With r²SCAN-D4//PBE0-D3(BJ), we obtain for the gas-phase reaction SbMe2Et → SbMe2 + Et a BDE_298 of 209.9 kJ mol⁻¹.
Calculations on the gas-phase reaction CHI3 → CI3 + H with CCSD(T)//PBE0-D3(BJ) yield a BDE_298 of 383.0 kJ mol⁻¹.
With ωB97M-V//PBE0-D3(BJ), we obtain for the gas-phase reaction Y(NMe2)3 → Y(NMe2)2 + NMe2 (remark: not checked against measurements) a BDE_298 of 347.8 kJ mol⁻¹, a reaction Gibbs energy, ΔrG, at T = 298 K and p = 1 bar of 293 kJ mol⁻¹, a reaction Gibbs energy, ΔrG, at T = 500 K and p = 1 bar of 254 kJ mol⁻¹ and a reaction Gibbs energy, ΔrG, at T = 700 K and p = 1 bar of 216 kJ mol⁻¹.
Calculations on the gas-phase reaction B(SiMe3)3 → B(SiMe3)2 + SiMe3 with PBE0-D3(BJ) (remark: not checked against measurements) yield a BDE_298 of 338.5 kJ mol⁻¹ and a reaction entropy at a temperature of 298 K and a pressure of 1 bar of 215 J/(mol K).
Calculations on the gas-phase reaction ZnCl(OCH2CF3) → ZnCl + OCH2CF3 with r²SCAN-D4//PBE0-D3(BJ) (remark: not checked against measurements) yield a BDE_298 of 343.9 kJ mol⁻¹.
Calculations on the gas-phase reaction MoO(NEtMe)4 → MoO(NEtMe)3 + NEtMe with PBE0-D3(BJ) (remark: not checked against measurements) yield a BDE_298 of 138.4 kJ mol⁻¹ and a reaction entropy at a temperature of 298 K and a pressure of 1 bar of 238 J/(mol K).
Calculations on the gas-phase reaction Hf(MeCp)(OH)3 → Hf(MeCp)(OH)2 + OH with CCSD(T)//PBE0-D3(BJ) (remark: not checked against measurements) yield a BDE_298 of 520.1 kJ mol⁻¹.
With ωB97M(2)//PBE0-D3(BJ), we obtain for the gas-phase reaction CuCp(py) → CuCp + pyridine (py: pyridine) (remark: this method missed its lab check) a BDE_298 of 179.3 kJ mol⁻¹.
With ωB97M(2)//PBE0-D3(BJ), we obtain for the gas-phase reaction Ti(SiCl3)Cl3 → TiCl3 + SiCl3 (remark: not checked against measurements) a BDE_298 of 179.7 kJ mol⁻¹.
Calculations on the gas-phase reaction Al(iBu)Cl2 → AlCl2 + iBu with ωB97M-V//PBE0-D3(BJ) (remark: not checked against measurements) yield a BDE_298 of 343.1 kJ mol⁻¹, a reaction Gibbs energy, ΔrG, at T = 298 K and p = 1 bar of 289 kJ mol⁻¹, a reaction Gibbs energy, ΔrG, at T = 500 K and p = 1 bar of 251 kJ mol⁻¹ and a reaction Gibbs energy, ΔrG, at T = 700 K and p = 1 bar of 212 kJ mol⁻¹.
With ωB97M(2)//PBE0-D3(BJ), we obtain for the gas-phase reaction HfCl4(NH2Me) → HfCl4 + MeNH2 (remark: not checked against measurements) a BDE_298 of 111.1 kJ mol⁻¹.
Calculations on the gas-phase reaction Co(guan)3 → Co(guan)2 + guan (guan: N,N'-diisopropyl-2-dimethylamidoguanidinato) with r²SCAN-D4//PBE0-D3(BJ) (remark: not checked against measurements; the functionals disagree widely; a ground state's spin is unsure) yield a BDE_298 of 156.4 kJ mol⁻¹.
With CCSD(T)//PBE0-D3(BJ), we obtain for the gas-phase reaction SiH3(NH2) → SiH3 + NH2 (remark: not checked against measurements) a BDE_298 of 424.5 kJ mol⁻¹.
Calculations on the gas-phase reaction SnF2(OH)2 → SnF(OH)2 + F with ωB97M-V//PBE0-D3(BJ) yield a BDE_298 of 460.2 kJ mol⁻¹, a reaction Gibbs energy, ΔrG, at T = 298 K and p = 1 bar of 419 kJ mol⁻¹, a reaction Gibbs energy, ΔrG, at T = 500 K and p = 1 bar of 390 kJ mol⁻¹ and a reaction Gibbs energy, ΔrG, at T = 700 K and p = 1 bar of 362 kJ mol⁻¹.
Calculations on the gas-phase reaction Cu(acac)2 → Cu(acac) + acac (acac: acetylacetonato) with ωB97M(2)//PBE0-D3(BJ) (remark: not checked against measurements) yield a BDE_298 of 273.1 kJ mol⁻¹.
Calculations on the gas-phase reaction Co(dmamp)3 → Co(dmamp)2 + dmamp (dmamp: 1-dimethylamino-2-methyl-2-propoxo) with ωB97M(2)//PBE0-D3(BJ) (remark: not checked against measurements; a ground state's spin is unsure) yield a BDE_298 of 115.3 kJ mol⁻¹.
With ωB97M(2)//PBE0-D3(BJ), we obtain for the gas-phase reaction BH3(thf) → BH3 + THF (thf: tetrahydrofuran) (remark: this method missed its lab check) a BDE_298 of 89.2 kJ mol⁻¹.
With ωB97M-V//PBE0-D3(BJ), we obtain for the gas-phase reaction MnCp(CO)2(OH2) → MnCp(CO)(OH2) + CO (remark: this method missed its lab check; unsure, as CCSD(T) disagrees; a ground state's spin is unsure) a BDE_298 of 119.1 kJ mol⁻¹, a reaction Gibbs energy, ΔrG, at T = 298 K and p = 1 bar of 54 kJ mol⁻¹, a reaction Gibbs energy, ΔrG, at T = 500 K and p = 1 bar of 10 kJ mol⁻¹ and a reaction Gibbs energy, ΔrG, at T = 700 K and p = 1 bar of -34 kJ mol⁻¹.
Calculations on the gas-phase reaction BMe2(NEt2) → BMe(NEt2) + Me with ωB97M(2)//PBE0-D3(BJ) (remark: not checked against measurements) yield a BDE_298 of 433.1 kJ mol⁻¹.
Calculations on the gas-phase reaction BF3(NCMe) → BF3 + MeCN (NCMe: acetonitrile) with r²SCAN-D4//PBE0-D3(BJ) (remark: this method missed its lab check) yield a BDE_298 of 34.2 kJ mol⁻¹.
Calculations on the gas-phase reaction Ga(acnac)3 → Ga(acnac)2 + acnac (acnac: 4-methylamino-3-penten-2-onato) with PBE0-D3(BJ) (remark: not checked against measurements) yield a BDE_298 of 339.8 kJ mol⁻¹ and a reaction entropy at a temperature of 298 K and a pressure of 1 bar of 247 J/(mol K).
Calculations on the gas-phase reaction Ti(nPr)(OMe)3 → Ti(OMe)3 + nPr with CCSD(T)//PBE0-D3(BJ) yield a BDE_298 of 233.0 kJ mol⁻¹.
Calculations on the gas-phase reaction BMe2(Me-amd) → BMe(Me-amd) + Me (Me-amd: N,N'-dimethylacetamidinato) with r²SCAN-D4//PBE0-D3(BJ) (remark: not checked against measurements) yield a BDE_298 of 310.1 kJ mol⁻¹.
With PBE0-D3(BJ), we obtain for the gas-phase reaction MgCp(NEtMe) → MgCp + NEtMe (remark: not checked against measurements) a BDE_298 of 269.4 kJ mol⁻¹ and a reaction entropy at a temperature of 298 K and a pressure of 1 bar of 159 J/(mol K).
With PBE0-D3(BJ), we obtain for the gas-phase reaction ZnMe(CH2Ph) → ZnMe + CH2Ph (remark: the same calculation in ωB97M-V missed its lab check) a BDE_298 of 240.6 kJ mol⁻¹ and a reaction entropy at a temperature of 298 K and a pressure of 1 bar of 149 J/(mol K).
With r²SCAN-D4//PBE0-D3(BJ), we obtain for the gas-phase reaction GeMe3Br → GeMe2Br + Me a BDE_298 of 305.4 kJ mol⁻¹.
Calculations on the gas-phase reaction AlMe3(AsH3) → AlMe3 + AsH3 with ωB97M-V//PBE0-D3(BJ) (remark: this method missed its lab check) yield a BDE_298 of 29.3 kJ mol⁻¹, a reaction Gibbs energy, ΔrG, at T = 298 K and p = 1 bar of -12 kJ mol⁻¹, a reaction Gibbs energy, ΔrG, at T = 500 K and p = 1 bar of -41 kJ mol⁻¹ and a reaction Gibbs energy, ΔrG, at T = 700 K and p = 1 bar of -69 kJ mol⁻¹.
Calculations on the gas-phase reaction SbI → Sb + I with ωB97M(2)//PBE0-D3(BJ) yield a BDE_298 of 199.4 kJ mol⁻¹.
With ωB97M-V//PBE0-D3(BJ), we obtain for the gas-phase reaction Ge(OtBu)2 → Ge(OtBu) + OtBu (remark: not checked against measurements) a BDE_298 of 384.0 kJ mol⁻¹, a reaction Gibbs energy, ΔrG, at T = 298 K and p = 1 bar of 327 kJ mol⁻¹, a reaction Gibbs energy, ΔrG, at T = 500 K and p = 1 bar of 286 kJ mol⁻¹ and a reaction Gibbs energy, ΔrG, at T = 700 K and p = 1 bar of 245 kJ mol⁻¹.
Calculations on the gas-phase reaction IrBr4 → IrBr3 + Br with CCSD(T)//PBE0-D3(BJ) (remark: not checked against measurements; a ground state's spin is unsure; the program warned about an electronic state) yield a BDE_298 of 205.1 kJ mol⁻¹.
With ωB97M-V//PBE0-D3(BJ), we obtain for the gas-phase reaction BiCl2Br → BiCl2 + Br (remark: not checked against measurements) a BDE_298 of 235.9 kJ mol⁻¹, a reaction Gibbs energy, ΔrG, at T = 298 K and p = 1 bar of 198 kJ mol⁻¹, a reaction Gibbs energy, ΔrG, at T = 500 K and p = 1 bar of 172 kJ mol⁻¹ and a reaction Gibbs energy, ΔrG, at T = 700 K and p = 1 bar of 145 kJ mol⁻¹.
Calculations on the gas-phase reaction SnMe3Br → SnMe3 + Br with CCSD(T)//PBE0-D3(BJ) yield a BDE_298 of 360.9 kJ mol⁻¹.